Formula; Theory; Remark; Electronic reaction energy [eV]; Reaction free energy with each gas at 1 bar (200 °C) [eV]; Reaction free energy with each gas at 1 bar (300 °C) [eV]; Reaction free energy with each gas at 1 bar (400 °C) [eV]
reaction MoCl4(g) + CH3OH(g) → Mo(s) + CO(g) + 4 HCl(g); r2SCAN+rVV10//rev-vdW-DF2; this method missed its lab check, putting depositions too far uphill; 2.62; 0.43; 0.06; -0.31
reaction RuOF4(g) + (CH3)2NNH2(g) → Ru(s) + CF2O(g) + HCN(g) + 5/2 H2(g) + 1/2 N2(g) + 2 HF(g); rev-vdW-DF2; this method missed its lab check, putting depositions too far uphill; -1.30; -5.21; -5.88; -6.56